Task: estimate the r2SCAN result for monoclinic nickel diphosphide.
Answer: bulk modulus 120 GPa